Calculated properties

## RbPtO6I (P312), -0.8% biaxial strain in the (11-20) plane
r2SCAN results
lattice strain perpendicular to the (11-20) planes: 0.534 %

## HfPd6Zn (P4/mmm)
SevenNet-0 (machine-learned potential) results
atomic volume: 15.8 Å^3/atom

## TaMo5 (P2/m), -1% [100] uniaxial strain
HSE06 results
calculated energy gap: 0.00 eV

## Mg2Cd4SeTe5 (P3m1)
LDA results
E_f: -0.46 eV/atom

## P4O2S2TeSe (Cm)
r2SCAN+D3(BJ) results
atomic volume: 19.2 Å^3/atom

## ZrCu2Si2 (Fmmm)
HSE06 results
atomic volume: 14.3 Å^3/atom

## BaLaN4 (C2)
PBEsol results
atomic volume: 15.7 Å^3/atom

## TiPtHg (P4/nmm), +3.6% shear strain between [100] and [001]
HISS results
lowest zone-center optical phonon frequency (negative if imaginary): 38.72 cm^-1

## BeCd3Te4 (I-42m)
evGW0@PBEsol results
calculated direct gap Eg,dir: 1.976 eV

## Ca2NiP (Amm2)
SevenNet-0 (machine-learned potential) results
remark: without LO-TO splitting
maximum zone-center phonon frequency (no LO-TO splitting): 279 cm^-1

## CrIr5 (Cmmm)
HSEsol results
atomic volume: 13.6 Å^3/atom

## TiTa (P4/mmm)
r2SCAN-L results
calculated energy gap: 0.00 eV

## MgCd2Zn2O5 (Imm2)
r2SCAN results
lowest zone-center optical phonon frequency (negative if imaginary): 48.36 cm^-1

## La6MnZnN2 (I4/mmm)
r2SCAN results
remark: doubtful
atomic volume: 25.1 Å^3/atom

## WO3 (P-421m), -2.25% isotropic strain within the (100) plane
PET-OMat-S (machine-learned potential) results
remark: doubtful
lowest zone-center optical phonon frequency (negative if imaginary): 46.64 cm^-1

## Sc4InGaN6 (P2/m)
r2SCAN results
remark: without LO-TO splitting
maximum zone-center phonon frequency (no LO-TO splitting): 669 cm^-1